Compound, Symmetry, Case, Theory, Result
TiIr₄Al₃, P4/mmm, -, DFT (r2SCAN), formation energy -1.06 eV/atom
Sr₃MoO₆, C2/m, at a pressure of 5 GPa, DFT (r2SCAN), optical transition energy (median) 7.909 eV
WHfO₄, P4/nbm, -, DFT-PBEsol, V/N 10.2 Å3/atom
VIn3O6, R3, spins ferromagnetic, mBEEF, maximum spin magnetic moment on a single atom 1.894 Bohr magnetons